First-principles data

1. gaseous SnH(NMe2), name: (dimethylamido)hydridotin: CCSD(T)//ωB97X-D3(BJ) (remark: not checked against measurements) vertical ionization energy 8.43 eV, adiabatic ionisation energy 7.87 eV, vertical electron affinity EA_v 0.38 eV, EA_ad 0.58 eV, anion VDE 0.77 eV